Mg2Zr2Zn in I4/mmm
functional: PET-MAD-S 1.6 (machine-learned potential)
formation energy: -0.12 eV/atom

Zr3InN in Pmmm
functional: PET-OMAD-S (machine-learned potential)
formation energy: -1.01 eV/atom

Li2MgIn in Fm-3m
functional: DFT-r2SCAN
formation energy: -0.27 eV/atom

Mg4SnTe5 in Immm
functional: DFT-PBEsol
formation energy: -0.71 eV/atom

TiBr2Cl in P1
functional: rVV10
formation energy: -1.62 eV/atom

NiAgCu3 in R3m
functional: MACE-MPA-0 (machine-learned potential)
formation energy: 0.12 eV/atom

BaO4IBr in Aea2
functional: DFT-r2SCAN
formation energy: -1.00 eV/atom

diphosphorus trisulfide (P2S3) in Pnma
functional: rev-vdW-DF2
remark: doubtful: it includes the strain energy of another functional's geometry
formation energy: -0.14 eV/atom
expt.: P2S3 (phase not stated): formation enthalpy -19.2 kcal/mol (298 K)